{"compound": "sapphire (Al2O3)", "system": "N_i defect, charge 0, spin 1/2, about C1 symmetry, nucleus: Al with 6 O at 1.72 to 1.98 Å, 2.51 Å from the atom with the most spin", "method": "DD-PBE0 on HSE06 geometries", "remark": "the isotropic part lacks core polarization", "isotropic ²⁷Al hyperfine coupling a [MHz]": 12.3, "axial ²⁷Al hyperfine coupling b (A∥ = a + 2b) [MHz]": 3.11}
{"compound": "wurtzite AlN", "space_group": "P63mc", "system": "P on N's site, charge +3, spin 1/2, about C1 symmetry, nucleus: Al with 3 N at 1.83 to 1.85 Å and 1 P at 2.51 Å, 2.51 Å from the atom with the most spin", "method": "r2SCAN on HSE06 geometries", "remark": "a lower, rearranged state exists; the isotropic part lacks core polarization", "isotropic ²⁷Al hyperfine coupling a [MHz]": 1.87, "axial ²⁷Al hyperfine coupling b (A∥ = a + 2b) [MHz]": 6.82}